1. amorphous Al2O3 with 7.2 F per nm², surface F atom (bonded to Al; 0.5 Å below the surface's top heavy atom; one of 2 alike): r2SCAN+rVV10 (remark: one small patch, and a learned potential made the glass; the surface is metastable, as it has a lower form) d(F–Al) 1.66 Å